Within r2SCAN meta-GGA, BaZn3V2O8(OH)2 (space group #166) is found to have a hole mass (in the ab plane) of 1.9 m_e and a hole mass (along c) of 16 m_e.
Within r2SCAN+U, RbVO(PO4) (space group #19) is found to have a hole mass (along b) of 22 m_e.
Within r2SCAN meta-GGA, La3O3(PO4) (space group #12) is found to have a hole mass (at 2° from c) of 4.3 m_e, a hole mass (at 2° from the normal to the bc plane) of 7.6 m_e and a hole mass (along b) of 10 m_e.
Within r2SCAN+rVV10, Sn2TeSe3 (space group #6) is found to have a hole mass (along b) of 0.17 m_e, a hole mass (at 16° from the normal to the bc plane) of 1.4 m_e and a hole mass (at 16° from c) of 8.3 m_e.
Within r2SCAN meta-GGA, CsSr2GaO4 (space group Cmcm) is found to have a hole mass (along a) of 2.6 m_e, a hole mass (along c) of 4.8 m_e and a hole mass (along b) of 18 m_e.
MgSiAsP (space group #24) was studied in r2SCAN meta-GGA, where its hole mass (along c) equals 0.35 m_e, its hole mass (along a) equals 0.61 m_e and its hole mass (along b) equals 0.63 m_e.
RbLaMnS3 (space group Cmcm) was studied in r2SCAN+rVV10, where its hole mass (along a) equals 2.1 m_e, its hole mass (along b) equals 3.4 m_e and its hole mass (along c) equals 4.1 m_e.
Within r2SCAN meta-GGA, RbTiVS4 (space group Cm) is found to have a hole mass (along b) of 0.72 m_e, a hole mass (at 2° from c) of 2.7 m_e and a hole mass (at 2° from the normal to the bc plane) of 13 m_e.
CaFe2O(BO3)2 (space group #155) was studied in r2SCAN+U, where its hole mass (in the ab plane) equals 5.4 m_e and its hole mass (along c) equals 22 m_e.
Within r2SCAN meta-GGA, CaNF (space group #12) is found to have a hole mass (along b) of 1.7 m_e and a hole mass (along a) of 6.0 m_e.
Within r2SCAN+U+rVV10, KMnVBr6 (space group #15) is found to have a hole mass (along b) of 4.0 m_e and a hole mass (at 3° from the normal to the bc plane) of 6.8 m_e.
Within r2SCAN+rVV10, TlAcGeS4 (space group #11) is found to have a hole mass (along b) of 0.28 m_e, a hole mass (at 5° from a) of 6.4 m_e and a hole mass (at 5° from the normal to the ab plane) of 22 m_e.